Calculated properties

crystal, space group, system, method, work function [eV]
Sr2AlGe3, Pnma, (210) surface, DFT-r2SCAN, 3.58